Simulation summary

amorphous indium zinc oxide (5:1 In:Zn) with one O replaced by F, Fermi level at the conduction-band minimum, relative to ½F2 and ½O2
functional: HISS
remark: a learned potential made the glass; not checked against measurements; some sites trap no further electrons; some of its traps are shallow in r2SCAN, and may ionise in a larger cell
standard deviation over sites of the formation energy (charge -1): 0.58 eV

pair of neutral Ag and I atoms in vacuum, CM-frame energies, classical scattering off the repulsive wall of the lowest electronic state found
functional: scalar-relativistic Hartree-Fock
remark: not checked against measurements
momentum-transfer cross section (at 100 eV): 5.46 Å²
momentum-transfer cross section (at 300 eV): 3.61 Å²
momentum-transfer cross section (at 1000 eV): 2.05 Å²
momentum-transfer cross section (at 3000 eV): 1.11 Å²

a-Ta2O5 (4.7 OH/nm²), reaction C2H3O2* + H2O → AcOH + OH* at a full inhibitor layer of acetic acid (bound by AcOH + OH* → C2H3O2* + H2O; 3.9 per nm²), 1.27 nm² periodic slab, gas held at 10 Pa
functional: transition-state theory on optB88-vdW//r2SCAN+rVV10
remark: r2SCAN+rVV10 missed its lab check on layers' densities and losses; includes a rearrangement of the surface; one patch of a glass that a learned potential made; the reference surface relaxed to a lower form; the slab has a lower form
Arrhenius activation energy of the reaction from the adsorbed state (250 °C): 0.11 eV
log10 of the rate constant of the reaction from the adsorbed state in s⁻¹ (250 °C): 11.6

amorphous InGaZnO4 cooled from the melt at 3 K/ps, O atom (bonded to 2 In and 1 Zn at 1.93 to 2.10 Å), pristine structure from quench run 3
functional: LAK on r2SCAN geometries
remark: such values missed their lab check; a learned potential made the glass
quadrupole coupling C_Q of ¹⁷O: 3.88 MHz